Computed values

Task: estimate the optB86b-vdW result for monoclinic AuGeAs in C2, #5.
Answer: formation energy per atom -0.1 eV per atom

Q: What does phonons alone in r2SCAN, at 300 K give for Li2MgHg in Fm-3m?
A: The r2SCAN electron mean free path at room temperature is 10.0 nm.

Q: What does DFT-r2SCAN give for tetragonal SrEuTi2O5 in P4/mmm, #123 (remark: the magnetic order is undecided)?
A: The maximum local magnetic moment is 6.57 Bohr magnetons, the magnetisation μ0M is 0.71 T, the magnitude of the spin polarization at the Fermi level is 43 % and the min(E_non-FM) − EFM is 0.0 meV per magnetic atom.

Q: What does a learned potential, quasi-harmonic to first order, on a structure that the potential relaxed and DFT didn't give for LiPdSn in Cmcm?
A: The mean linear thermal expansivity at room temperature calculated with a machine-learned force field (MLFF) is 16.4 ppm/°C, the average Grüneisen parameter at room temperature from a machine-learning potential is 1.84, the αV KT (300 K, ML potential) is 4.20 MPa/K, the axial thermal expansivity along a at room temperature using a machine-learned force field is 28.4 ppm/°C, the coefficient of thermal expansion in the b direction at room temperature calculated with a machine learning interatomic potential is -1.5 ppm/°C and the MLIP-predicted c-axis CTE at room temperature is 22.4 ppm/°C.